O3-NaTiO2 (R-3m), bands: r2scan, kelvin: 600 | r²SCAN+DMFT on the frontier bands at 600 K, paramagnetic | paramagnet's gap by DMFT on the frontier bands 1.3 eV | paramagnet's lasting local moment along one axis by DMFT on the frontier bands 1 μB